DFT results

| formula | symmetry | functional | theoretical E_gap [eV] |
|---|---|---|---|
| MoAlO4 | Cmmm, no. 65 | HSE06 | 0.00 |